According to DFT (r2SCAN), an In atom (neighbours O at 2.10, 2.14, 2.20 and 2.28 Å; H at 1.81 Å; nearest metal Zn at 2.92 Å; 1.81 Å from the defect) at interstitial H (charge -1; as H on metal; nearest metals In at 1.8 Å, Ga at 1.9 Å, In at 2.8 Å, In at 3.0 Å and In at 3.2 Å) in a-In–Ga–Zn–O with cation ratio In:Ga:Zn = 3:1:1 (remark: such values missed their lab check, which had only other elements; a learned potential made the glass; usually not the lowest form at this charge) has a quadrupole coupling C_Q of ¹¹⁵In of -315 MHz and a field-gradient asymmetry η of 0.31.
According to RPBE, Co_5 cluster on the clean W-terminated WC(0001) surface (no reaction with the surface) (remark: the same calculation in r2SCAN+rVV10 missed its lab check) has an energy of the heaped or upright form less the flat-lying form of 1.33 eV.